Compound  Case  Method  Remark  Result
the aqueous cleavage of the Si-N bond of SiF3-NHSiH3 (a cluster model of silicon nitride) by H3PO4  4 further explicit waters, etchant at 1 mol/L, associative path  r²SCAN-D4/SMD//B3LYP-D4  this method missed its lab check; in ωB97M-V/SMD it lies below a neighboring minimum, so is no barrier from that side  free energy of the H-transfer transition state TS4 relative to the isolated reactants at 25 °C -40.9 kJ mol⁻¹
Si-N cleavage by F⁻(aq) + NH$_4$⁺(aq) in Si(NH$_2$)F$_2$-N(SiH$_3$)$_2$ (SiN cluster model)  3 more waters included explicitly, 1 mol dm⁻³ etchant with its components already associated, proceeds associatively  ωB97M-V/SMD//B3LYP-D4  this method missed its lab check  free energy of the H-transfer transition state TS4 relative to the isolated reactants at 25 °C -25.5 kJ mol⁻¹; free energy ΔG of the fourth reaction intermediate referenced to infinitely separated reactants (adduct, 25 °C) -28.9 kJ mol⁻¹; ΔG(TS5, Si-N breaking) at 25 °C relative to separated reactants -17.9 kJ mol⁻¹; relative free energy of the product complex (PC) at 25 °C, with the sum of the isolated reactants set to zero -72.7 kJ mol⁻¹
Si–O bond cleavage in Si(OH)F$_2$-OSiH$_3$ (a cluster model of SiO$_2$) by HF in aqueous solution  1 extra explicit H2O, 1 M etchant, associative mechanism  LC-ωPBE-D3(BJ)/SMD//B3LYP-D4  this method missed its lab check; a structure keeps a stray imaginary mode  free energy of the Si–O bond-breaking transition state TS4 relative to the isolated reactants at 25 °C 36.0 kJ mol⁻¹
aqueous-phase oxidation of Cd(OH)(H$_2$O)$_2$-TeH (a model cluster for CdTe) with Br$_2$ at the Cd-Te bond  extra explicit H2O: 3, etchant: 1 mol/L, reaction type: multistep oxidation  r²SCAN-D4/SMD//B3LYP-D4  this method missed its lab check; in ωB97M-V/SMD it lies below a neighboring minimum, so is no barrier from that side; the vibrations don't confirm a saddle; a structure keeps a stray imaginary mode; includes the metal's uptake of water; the metal may hold too few waters  Gibbs energy of the fourth transition state relative to the separated reactants (Cd-Br forms and Cd-Te breaks, 25 °C) -168.3 kJ/mol
aqueous Si–N bond cleavage in Si(NH$_2$)$_3$-N(SiH$_3$)$_2$ (Si3N4 cluster model) by H2O with the assistance of H$_2$SO$_4$  3 more waters included explicitly, 1 mol dm⁻³ etchant with its components already associated, proceeds associatively  ωB97M-V/SMD//B3LYP-D4  this method missed its lab check  free energy of the Si–N bond-breaking transition state TS4 relative to the isolated reactants at 25 °C -39.9 kJ mol⁻¹
Si–N bond cleavage in SiF$_3$-NHCH$_3$ (a cluster model of SiCN) by HF in aqueous solution  3 extra explicit H2O, [etchant] = 1 M, associative pathway  PBE0-D3(BJ)/SMD//B3LYP-D4  this method missed its lab check  Gibbs energy of TS4 with respect to the separated reactants at 25 °C, step with Si-N bond scission and 3 H transfers -0.2 kJ mol⁻¹; relative free energy of the product complex (PC) at 25 °C, with the sum of the isolated reactants set to zero -101.6 kJ mol⁻¹
Si–N bond cleavage in SiF$_3$-N(CH$_3$)SiH$_3$ (a cluster model of SiCN) by HF in aqueous solution  3 extra explicit H2O, [etchant] = 1 M, associative pathway  DLPNO-CCSD(T)/CBS//B3LYP-D4 plus ωB97M-V/SMD solvation  this method missed its lab check  free energy of the fourth transition state (Si–N bond breaking with hydrogen transfer) with respect to the isolated reactants at 25 °C 5.8 kJ mol⁻¹; relative free energy of the product complex (PC) at 25 °C, with the sum of the isolated reactants set to zero -75.9 kJ mol⁻¹
SiHF-Si + NH$_2$O⁻ reaction in water (Si–Si cleavage, (100)-like edge of the H-capped Si10 cage)  3 extra explicit H2O, [etchant] = 1 M, associative pathway  r²SCAN-D4/SMD//B3LYP-D4  this method missed its lab check  free energy of the H-transfer transition state TS4 relative to the isolated reactants at 25 °C -19.5 kJ mol⁻¹; relative free energy of the product complex (PC) at 25 °C, with the sum of the isolated reactants set to zero -107.8 kJ mol⁻¹
Ta–O bond-breaking step in the wet etching of Ta$_2$O$_5$ (modeled by the TaO(OH)$_2$-OTaO(OH)$_2$ cluster) by aqueous HO$_2$⁻ with retention of the etchant's O–O bond  plus 3 explicit H2O, etchant conc. 1 M, route beginning with attachment of the incoming group to the metal  LC-ωPBE-D3(BJ)/SMD//B3LYP-D4  this method missed its lab check; includes the metal's uptake of water; the metal may hold too few waters; forms with a further bridge, which can be much lower, were left out  ΔG(isolated reactants → TS4 with 2 H transfers) at 25 °C -108.0 kJ mol⁻¹; G(INT4) − G(separated reactants), bond intact, new non-aqua group on the metal, 25 °C -156.3 kJ mol⁻¹; relative free energy of the product complex (PC) at 25 °C, with the sum of the isolated reactants set to zero -127.3 kJ mol⁻¹
Si(NH$_2$)F$_2$-N(SiH$_3$)$_2$ + 2 HF reaction in water (Si–N cleavage, silicon nitride cluster model)  3 more waters included explicitly, 1 mol dm⁻³ etchant with its components already associated, proceeds associatively  ωB97M-V/C-PCM//B3LYP-D4  this method missed its lab check  free energy of the Si–N bond-breaking transition state TS4 relative to the isolated reactants at 25 °C -70.1 kJ mol⁻¹; relative free energy of the product complex (PC) at 25 °C, with the sum of the isolated reactants set to zero -110.7 kJ mol⁻¹